Computed values

Calculations on intermetallic Mg5Zn (P-62m, No. 189) with DFT-HSE06 yield a D(E) averaged from about 0.2 eV below to about 0.2 eV above E_F of 0.269 states/eV per atom.

With B3LYP, we obtain for Ga2AlB2P5 (Cm, No. 8) a calculated energy gap of 1.98 eV.

Calculations on RbLiHgF6 (rubidium lithium mercury fluoride) (P312, No. 149) with DFT-r2SCAN yield a mass density of 4.348 g/cm³, an avg. NN distance r_NN of 2.112 Å, a cell length a of 5.392 Å, a unit-cell edge length c of 6.174 Å and an average distance from the Rb site to its 6 nearest neighbors of 2.801 Å.

Calculations on Sc3ZrO (Pm-3m) with PET-OMAD-S (machine-learned potential) yield a G_Hill of 31.64 GPa, a modulus of elasticity (Hill average) of 84.52 GPa, an elastic stiffness coefficient c11 of 103.0 GPa, an elastic stiffness coefficient c12 of 77.19 GPa, an elastic stiffness coefficient c44 of 56.69 GPa and a Poisson's ratio (Voigt–Reuss–Hill average) of 0.336.

With DFT-r2SCAN, we obtain for Al4S2TeSe3 (P1) a harmonic mean of the directional hole effective masses of 1.195 m_e, a largest normal-mode wavenumber at the simulation cell's Brillouin-zone center of 488.7 cm⁻¹ and a mixing enthalpy with respect to Imm2 Al2SSe2 and Imm2 Al2STe2 of 11.18 meV/atom.

With DFT-r2SCAN, we obtain for intermetallic Ta5Pt (Cmmm, No. 65) (using the V5Pt cell parameters) an avg. NN distance r_NN of 2.543 Å and an average first-shell bond length around the Ta site of 2.746 Å.

With PET-OMat-S+D3(BJ) (machine-learned potential), we obtain for InAl5As6 (indium aluminum arsenide) (C222, No. 21) a mean atomic volume of 23.6 Å³/atom.

With PET-MAD-S 1.6 (machine-learned potential), we obtain for MgCdTe2 (P-4m2) (+3% biaxial strain in the (001) plane) a mean atomic volume of 34.9 Å³/atom.

Calculations on Sr2YScNi4Zn2 (C222) (on the lattice of Sr2YScPt4Zn2) with DFT-r2SCAN yield a D(E) averaged from about 0.2 eV below to about 0.2 eV above E_F of 0.624 states/eV per atom.

Calculations on Ti3VC2N2 (R-3m) with DFT-PBEsol yield a minimum optical phonon frequency ω_min at the Γ point (imaginary modes negative) of 159.3 cm⁻¹.

Calculations on Hf4AuC2As (P-6m2, No. 187) with DFT-PBEsol yield a mean atomic volume of 15.7 Å³/atom.

Calculations on intermetallic WPt3In2 (P4/mmm, No. 123) with SCAN+rVV10 yield a heat of formation of -0.33 eV/atom.

With DFT-PBEsol, we obtain for CaMgC3 (calcium magnesium carbide) (Pmn21, No. 31) a relative permittivity ε_r (electronic contribution, averaged over directions) of 6.492 and a polarization-averaged long-wavelength refractive index of 2.548.

With DFT-PBEsol, we obtain for Li5AgH4At2 (C222, No. 21) a minimum optical phonon frequency ω_min at the Γ point (imaginary modes negative) of -87.54 cm⁻¹, a relative permittivity ε_r (electronic contribution, averaged over directions) of 6.148 and a polarization-averaged long-wavelength refractive index of 2.479.

Calculations on In2Ga2AlAs4P (Cm, No. 8) with DFT-r2SCAN yield a harmonic mean of the directional hole effective masses of 0.149 m_e, a largest normal-mode wavenumber at the simulation cell's Brillouin-zone center of 354.2 cm⁻¹ and a mixing enthalpy with respect to Imm2 In2Ga2AlP5 and Imm2 In2Ga2AlAs5 of 7.542 meV/atom.

With B1WC, we obtain for Ga3AlN2P2 (Cm, No. 8) (uniaxial strain ∥ [010]: +1.5%) a calculated minimum direct band gap of 1.038 eV.